Calculations on AlYO3 [No. 156] (-3% biaxial (0001) strain at constant perpendicular cell length) with HSE06 yield a calculated band-gap energy of 4.90 eV. Calculations on Li4NCl [No. 166] (+1% biaxial strain parallel to (0001)) with LDA yield a calculated band-gap energy of 1.66 eV. Calculations on AlCrBi2O6 [No. 146] (using the Bi2CrGaO6 cell parameters) with HSE06 yield a calculated band-gap energy of 3.63 eV. With DSH, we obtain for rock-salt SrO [Fm-3m] a calculated band-gap energy of 6.41 eV. Experiment gives it a band gap of 5.77 eV. Calculations on Al2BaSiSe6 [No. 1] (+2.4% biaxial (010) strain at constant perpendicular cell length) with HSE06 yield a calculated band-gap energy of 3.52 eV. With PBEsol+DMFT, we obtain for NiPt2Co [No. 10] a calculated band-gap energy of 0.00 eV. With LDA (VWN), we obtain for Mo5Ta [No. 10] a calculated band-gap energy of 0.00 eV. With WC, we obtain for Pt4Ir [No. 87] a calculated band-gap energy of 0.00 eV. With PBEsol+D3, we obtain for AlAuS2 [No. 15] (-1.5% biaxial strain parallel to (001)) a calculated band-gap energy of 0.51 eV. With HSEsol, we obtain for ZnCuMgAu [No. 216] a calculated band-gap energy of 0.00 eV. With PBEsol, we obtain for IrPdNi2Ge2 [P4mm] a calculated band-gap energy of 0.00 eV. Calculations on RuMo2Ti [No. 71] with SOGGA yield a calculated band-gap energy of 0.00 eV.